DFT results

orthorhombic V2TiHfO8 (C222), -1% biaxial strain in the (010) plane | CHGNet 0.3.0 (machine-learned potential) | strain energy 1.774 meV/atom | mean in-plane stress (negative in compression) -2.405 GPa
trigonal ordered Hf0.6Zr0.4S2 (P-3m1), +3% shear strain between [1-100] and [11-20] | PBE+D3(BJ) | strain energy 3.522 meV/atom | τ_shear 1.739 GPa
orthorhombic SnPb2S2Te (Immm), -3% biaxial strain in the (001) plane | PET-OMat-S (machine-learned potential) | strain energy 12.77 meV/atom | mean in-plane stress (negative in compression) -2.384 GPa
trigonal ordered Sn0.25Si0.75 (P3m1), -1.6% uniaxial strain along [11-20] | GFN1-xTB (tight binding) | strain energy 1.852 meV/atom | uniaxial normal stress (compression negative) -1.559 GPa
rhombohedral NbTaLi2O6 (R-3), +3% uniaxial strain along [0001] | PBE | strain energy 6.399 meV/atom | uniaxial normal stress (compression negative) 6.603 GPa
monoclinic SbVBr8 (P2), -4.5% biaxial strain in the (010) plane, other dimensions held | SevenNet-l3i5+D3(BJ) (machine-learned potential) | strain energy 13.05 meV/atom | mean in-plane stress (negative in compression) -1.795 GPa
trigonal Mo3WS7Se (P3m1), +2% biaxial strain in the (0001) plane, other dimensions held | GFN1-xTB (tight binding) (remark: doubtful: it relaxed to a cell whose proportions differ from the given one's by over 8%) | strain energy 8.421 meV/atom | mean in-plane stress (negative in compression) 3.642 GPa
Ge2Y2Te5 (P-3m1), +1.5% biaxial strain in the (0001) plane | rev-vdW-DF2 | strain energy 2.984 meV/atom | mean in-plane stress (negative in compression) 1.076 GPa
Al4B4N4As3P (P-6m2), +4.5% biaxial strain in the (0001) plane | r2SCAN+D3(BJ)-ATM | strain energy 98.09 meV/atom | mean in-plane stress (negative in compression) 20.18 GPa
monoclinic ZnHgCd2Se4 (Cm), -1% biaxial strain in the (001) plane | PBE | strain energy 1.041 meV/atom | mean in-plane stress (negative in compression) -0.600 GPa
rhombohedral Hg3Ca2Ge (R-3m), +1% uniaxial strain along [11-20] | PET-OMat-S (machine-learned potential) | strain energy 0.255 meV/atom | uniaxial normal stress (compression negative) 0.331 GPa
monoclinic SnNbS2Se2 (P2/m), -2.4% biaxial strain in the (100) plane, other dimensions held | PBE+D3(BJ) (remark: doubtful) | strain energy 12.41 meV/atom
wurtzite beryllium oxide, +2.25% shear strain between [0001] and [11-20] | PBE | strain energy 2.385 meV/atom | τ_shear 3.588 GPa
orthorhombic Ag3LiO2 (Ibam), +2% biaxial strain in the (001) plane | SevenNet-l3i5+D3(BJ) (machine-learned potential) | strain energy 4.450 meV/atom | mean in-plane stress (negative in compression) 2.488 GPa
tetragonal HgNa2I4 (I-4), +1% biaxial strain in the (001) plane | PET-OMat-S (machine-learned potential) | strain energy 0.208 meV/atom | mean in-plane stress (negative in compression) 0.071 GPa
orthorhombic CdCa3O4 (Cmmm), -1% uniaxial strain along [100] | PBEsol | strain energy 0.811 meV/atom | uniaxial normal stress (compression negative) -1.753 GPa
thortveitite-type Mg2As2O7 (C2/m), +2% uniaxial strain along [100], other dimensions held | PET-OMat-S (machine-learned potential) | strain energy 2.115 meV/atom | uniaxial normal stress (compression negative) 2.722 GPa
wurtzite magnesium telluride (P6_3mc), +2% biaxial strain in the (0001) plane | PBEsol | strain energy 4.989 meV/atom | mean in-plane stress (negative in compression) 1.154 GPa
CaMg2Sb2 (P-3m1), +0.75% biaxial strain in the (0001) plane | LDA | strain energy 1.007 meV/atom | mean in-plane stress (negative in compression) 0.779 GPa
tetragonal MgBe3O4 (I-42m), -1.5% biaxial strain in the (100) plane, other dimensions held | r2SCAN | strain energy 4.903 meV/atom | mean in-plane stress (negative in compression) -6.815 GPa
In6Se5S, ultrathin sheet, +2% biaxial strain in its plane | PET-MAD-S 1.6 (machine-learned potential) | strain energy 5.885 meV/atom | mean in-plane stress (σxx + σyy)/2 (negative in compression) 1.294 N/m
hexagonal FeNi (P-6m2), +1.5% shear strain between [1-100] and [0001] | PET-OMat-S (machine-learned potential) | strain energy 0.525 meV/atom | τ_shear 0.989 GPa
monoclinic WHfO5 (Pm), +1% biaxial strain in the (001) plane | PET-OMAD-S (machine-learned potential) | strain energy 2.635 meV/atom | mean in-plane stress (negative in compression) 3.052 GPa
2H-copper indium oxide, +1.2% biaxial strain in the (0001) plane | PET-OMAD-S+D3(BJ) (machine-learned potential) | strain energy 2.369 meV/atom | mean in-plane stress (negative in compression) 2.317 GPa
orthorhombic Ta2HfC3 (Immm), +2.25% biaxial strain in the (001) plane, other dimensions held | SevenNet-l3i5 (machine-learned potential) | strain energy 24.26 meV/atom | mean in-plane stress (negative in compression) 14.22 GPa
trigonal Au2Li (P-3m1), +3.6% biaxial strain in the (0001) plane, other dimensions held | SevenNet-l3i5 (machine-learned potential) | strain energy 31.05 meV/atom | mean in-plane stress (negative in compression) 7.205 GPa
orthorhombic ordered Ge0.5Si0.5O2 (Cmmm), -1.2% uniaxial strain along [001] | rigid-ion Morse (force field) | strain energy 1.743 meV/atom | uniaxial normal stress (compression negative) -5.285 GPa
orthorhombic Ta5Zr2TiSi4 (Cmm2), -3% uniaxial strain along [010], other dimensions held | PET-MAD-S 1.6 (machine-learned potential) | strain energy 14.87 meV/atom | uniaxial normal stress (compression negative) -9.631 GPa
Ba3Cd2As4 (C2/m), -3.6% uniaxial strain along [010], other dimensions held | PBE | strain energy 9.990 meV/atom | uniaxial normal stress (compression negative) -2.858 GPa
TiSiO4 (Cmmm), -0.8% biaxial strain in the (010) plane | rigid-ion Morse (force field) | strain energy 2.516 meV/atom | mean in-plane stress (negative in compression) -5.460 GPa
Ge3Si (P-6m2), +2% uniaxial strain along [0001] | PBE | strain energy 4.120 meV/atom | uniaxial normal stress (compression negative) 2.840 GPa
trigonal ordered W0.5Mo0.5Al5 (P312), +1% uniaxial strain along [11-20] | EAM (force field) | strain energy 0.338 meV/atom | uniaxial normal stress (compression negative) 0.624 GPa